We ran DFT-PBEsol on monoclinic Pb4Mg4S7Se (Cm, no. 8) (+0.5% isotropic strain within the (100) plane) and found that its cell parameter a is 16.47 angstrom, its b-axis lattice constant is 8.684 angstrom, its c is 6.041 angstrom, its mass density is 4.726 g/cm3, its ⟨dNN⟩ is 2.566 angstrom and its minimum first-shell distance around Mg is 2.443 angstrom. When orthorhombic Mg3ZnO4 (Cmmm, no. 65) is calculated with DFT-PBEsol, the E_f is -2.4 eV per atom. We ran rSCAN on AuCu3-type ScIn3 (Pm-3m, no. 221) (fixed YIn3 cell) (remark: doubtful) and found that its mean Fermi speed is 6.110 10⁵ m/s. We ran TPSS on hexagonal CoPt (P6_3/mmc, no. 194) (↑↓↑↓ spin stacking of (0001) planes) and found that its net magnetization is 0.0 Bohr magnetons per atom. As measured, CoPt (L1_0, P4/mmm) has a saturation moment per atom of 0.95 μB (sample only partially ordered, neutron diffraction). When TaNbP2 (Pmm2) is calculated with DFT-PBEsol (remark: doubtful: it includes the strain energy of another functional's geometry), the E_f is -1.1 eV per atom. When brownmillerite Sr2In2O5 (Ima2) (-3% uniaxial strain along [001]) is calculated with DFT (LDA), the calculated energy band gap is 0.8 eV. When orthorhombic KLaTi2O6 (Amm2, no. 38) is calculated with SevenNet-l3i5 (machine-learned potential), the mean atomic volume is 12 Å^3/atom. When TiNbCo6 (P4/mmm) (+1% uniaxial strain along [001]) is calculated with DFT-PBEsol, the mean atomic volume is 11 Å^3/atom. When Al6S7 (P21/m) is calculated with DFT-PBEsol, the average Al-site bond length (first coordination sphere) is 2.472 angstrom. When tetragonal LiInTe2 (I4/mcm, no. 140) is calculated with HSE06+D3(BJ), the calculated energy band gap is 1.1 eV. As measured, LiInTe2 (tetragonal, I-42d) has a band gap of 1.5 eV (direct). When monoclinic Sc2Sb2Se3Te3 (Cm, no. 8) is calculated with SevenNet-0+D3(BJ) (machine-learned potential), the bulk modulus is 39 GPa. We ran hybrid DFT (HSE06) on cubic HgPb2TeO6 (Fm-3m, no. 225) and found that its calculated energy band gap is 1.3 eV. We ran DFT (r2SCAN) on cubic Mo4AlSe8 (F-43m, no. 216) and found that its DOS near EF (about ±0.4 eV) is 0.352 states/eV per atom, its degree of spin polarisation around EF is -46.58 % and its largest on-site spin moment is 0.239 μ_B. When tetragonal Hf2Ti2VN5 (I4/mmm, no. 139) is calculated with PET-OMat-S (machine-learned potential), the mean atomic volume is 10 Å^3/atom. We ran DFT-PBE on rhombohedral Li2SnWO6 (R3, no. 146) and found that its mean atomic volume is 11 Å^3/atom. When trigonal InGaAlSb3 (P3m1, no. 156) is calculated with PET-OMat-S (machine-learned potential), the E_f is -0.1 eV per atom.